First-principles data

NaTiSSe in Pmm2 (+3% biaxial strain in the (001) plane, other dimensions held) was studied in PET-OMat-S (machine-learned potential), where its strain energy Es equals 10.75 meV per atom and its average in-plane stress (tensile positive) equals 2.008 GPa.